First-principles data

CsRb₂Br₃F₆ (C2/m, #12) by PBEsol+D3 -> formation energy -2.09 eV per atom
MgInF₆ (Fm3̄m, #225) by PET-MAD-S 1.6 (machine-learned potential) -> formation energy -2.73 eV per atom
VW₂ (C2/m, #12) by hybrid DFT (HSE06) -> formation energy -0.10 eV per atom
LiBaGaSb2 (I-4m2) by SOGGA11 -> formation energy -0.78 eV per atom
Al₄GeAs₂Se (I4̄2m, #121) by r²SCAN+D3(BJ)-ATM+SOC (remark: doubtful: it includes the strain energy of another functional's geometry) -> formation energy -0.51 eV per atom
Ba₂OTe (P4/nmm, #129) by DFT (r2SCAN) (remark: doubtful: two programs disagree under PBEsol) -> formation energy -2.51 eV per atom
TaAlRu₃ (Cmcm, #63) by DFT (PBEsol) -> formation energy -0.37 eV per atom
K₂Lu₄TaNbO₁₂ (Cm, #8) by DFT (r2SCAN) -> formation energy -3.30 eV per atom
Ti₂S₃Se (Pm, #6) by TPSS (remark: doubtful: it includes the strain energy of another functional's geometry) -> formation energy -1.29 eV per atom
YOsH₆ (R3̄m, #166) by DFT (r2SCAN) -> formation energy -0.23 eV per atom
ZrMo5C6 (P4/mmm) by DFT (PBEsol) -> formation energy -0.07 eV per atom
AuGeP (R3m, #160) by DFT (r2SCAN) -> formation energy -0.13 eV per atom